First-principles data

Compound	Symmetry	Method	Result	experimental value
CsSbSe<sub>2</sub>	P2<sub>1</sub>/c, No. 14	r2SCAN-L	theoretical least direct gap 1.64 eV	-
europium oxide (EuO)	Fm-3m, No. 225	PBEsol, Reuss's bound at 300 K, on the crystal relaxed again in that	bulk modulus 106 GPa	bulk modulus = 110 GPa (298 K)